Simulation summary

| compound | space group | case | experimental value | method | remark | result |
|---|---|---|---|---|---|---|
| WAl | P4/mmm | on the lattice of TiAl | - | PBE | - | C44 86.01 GPa |
| Bi2CoGeO6 | R3 | ε_biax = -1.5% in the (0001) plane | - | PBE | - | net magnetic moment μ 0.30 μB per atom |
| SiSn | Pm-3m | - | - | r²SCAN | - | ρ 5.835 g/cc; average distance from each atom to its closest neighbor 3.005 Å; a-axis length 3.470 Å; minimum distance from Sn to any other atom 3.005 Å |
| rock-salt AgCl | Fm-3m | +2.4% biaxial strain in the (111) plane, other dimensions held | - | PBE | doubtful | mh* (harmonic average over directions) 0.773 m0 |
| InScO3 | R-3c | - | - | SCAN | doubtful: it includes the strain energy of another functional's geometry | ΔHf -2.74 eV/atom |
| Ga5In3Se6S2 | P3m1 | - | - | LDA | - | average electron effective mass 0.10 m0 |
| TaRuBa2O6 | Fm-3m | - | - | PBEsol | - | net magnetic moment μ 0.10 μB per atom |
| SnZrS2Se2 | P3m1 | - | - | optB88-vdW | - | calculated minimum direct energy gap 1.279 eV |
| Ga2PSb | P3m1 | - | - | PBE | - | volume 25.3 Å³/atom |
| cubic CeO2 | - | +1% axial strain in the [110] direction | unstrained CeO2 (cubic, Fm-3m): density = 7.3 g/cm³ | PBE | - | ρ 6.963 g/cc; average distance from each atom to its closest neighbor 2.360 Å; shortest O–neighbor distance in the first coordination shell 2.360 Å; maximum first-shell O–neighbour separation r_max 2.383 Å; mean lateral strain ε_lat -0.343 % |
| TiSiO4 | P2 | ε_biax = -1.5% in the (100) plane | - | MACE-MPA-0 (machine-learned potential) | - | volume 15.7 Å³/atom |
| MnCoAs2 | Pmn2_1 | under 8 GPa | - | PBE | - | density of states within about 0.2 eV of the Fermi energy 0.765 states/eV per atom; spin polarization around the Fermi energy -65.07 %; largest single-site spin moment (m_max) 1.175 μB |
| TaYBr7Cl | P1 | - | - | r2SCAN+rVV10 | - | calculated band-gap energy 1.70 eV |
| TiZr2SiO8 | I-4m2 | ε_biax = -1% in the (001) plane | - | MACE-MPA-0 (machine-learned potential) | - | E_strained − E_unstrained 2.446 meV/atom; direction-averaged in-plane stress σip (positive for tension) -3.312 GPa |
| Cd3ZnSe4 | I-42m | uniaxial strain ∥ [110]: -2.4%, transverse dimensions constant | - | PBE+D3(BJ) | - | E_strained − E_unstrained 2.761 meV/atom; uniaxial stress (tension positive) -1.608 GPa |
| NbAlAs2Cl2 | P2/m | under 8 GPa | - | PBE+D3(BJ) | - | density of states within about 0.2 eV of the Fermi energy 0.459 states/eV per atom |